Simulation summary

| Compound | Symmetry | System | Functional | Remark | Result |
|---|---|---|---|---|---|
| SmZnPO | R-3m | - | r²SCAN | - | vibrational free energy (50 K) 44 meV/atom; vibrational free energy (100 K) 41 meV/atom; vibrational free energy (200 K) 26 meV/atom; vibrational free energy (298 K) 3 meV/atom; vibrational free energy (600 K) -111 meV/atom; vibrational free energy (1000 K) -320 meV/atom |
| Cs3AuGe4 | Pmmn | - | HSE06 + SOC | - | undoped Seebeck coefficient (a, 600 K) -548 μV/K; undoped Seebeck coefficient (a, 900 K) -482 μV/K; undoped Seebeck coefficient (b, 600 K) -1128 μV/K; undoped Seebeck coefficient (b, 900 K) -770 μV/K; undoped Seebeck coefficient (c, 600 K) 349 μV/K; undoped Seebeck coefficient (c, 900 K) 288 μV/K |
| MnRhTiSe4 | Cm | - | r²SCAN | - | highest phonon frequency 319 cm-1; mean phonon frequency 156 cm-1; Debye temperature of the mean phonon frequency 300 K; widest phonon gap 20 cm-1; zero point energy 29.0 meV/atom; isochoric specific heat at 298 K 0.317 J/(g K) |
| In4AsP3 | Amm2 | - | r²SCAN and r²SCAN+rVV10 | - | highest polar longitudinal frequency 335 cm-1 |
| Ba2ErCu3O6 | P4/mmm | - | r²SCAN | - | rms displacement at 298 K (Ba, c) 0.091 Å; rms displacement at 298 K (Ba, perpendicular to c) 0.085 Å; rms displacement at 298 K (Er, c) 0.082 Å; rms displacement at 298 K (Er, perpendicular to c) 0.067 Å; rms displacement at 298 K (Cu, c) 0.103 Å; rms displacement at 298 K (Cu, perpendicular to c) 0.077 Å |
| Ba₄Ir₃NbO₁₂ | R-3m | - | r²SCAN | without LO-TO splitting | highest zone-center phonon 791 cm-1 |
| ordered SrCd₀.₅Zn₀.₅OS | P3m1 | - | r²SCAN | - | rms displacement along one axis at 298 K (Sr) 0.097 Å; rms displacement along one axis at 298 K (Cd) 0.111 Å; rms displacement along one axis at 298 K (Zn) 0.105 Å; rms displacement along one axis at 298 K (O) 0.098 Å; rms displacement along one axis at 298 K (S) 0.099 Å |
| Sb₂SeS₂ | R-3m | free carriers (electrons) | HSE06 + SOC | - | Seebeck coefficient at 900 K (doping 1e+18 per cm³) -317 μV/K; Seebeck coefficient at 900 K (doping 1e+19 per cm³) -316 μV/K; Seebeck coefficient at 900 K (doping 1e+20 per cm³) -144 μV/K |
| K₂PtBr₄ | P4/mmm | free carriers (electrons) | r²SCAN + SOC | - | Seebeck coefficient at 900 K (doping 1e+18 per cm³) -657 μV/K; Seebeck coefficient at 900 K (doping 1e+19 per cm³) -460 μV/K; Seebeck coefficient at 900 K (doping 1e+20 per cm³) -266 μV/K; Seebeck coefficient at 900 K (doping 1e+21 per cm³) -92 μV/K |
| Sn3O4 | P21/c | - | r²SCAN+rVV10 | - | highest mode slope 9.3 cm-1/GPa; highest mode Gruneisen parameter 0.44; least Gruneisen parameter of modes from 50 cm-1 -1.4; bulk modulus 34 GPa |
| SrMo(BO₃)₂ | R-3 | - | r²SCAN+U and HSE06 | - | strongest infrared line 1200 cm-1; strongest infrared line's intensity 7380 km/mol; total infrared intensity 11234 km/mol; highest polar longitudinal frequency 1381 cm-1 |
| GeSiO4 | I-4 | - | r²SCAN | - | refractive indices for light polarised (across c) 1.537; refractive indices for light polarised (along c) 1.546 |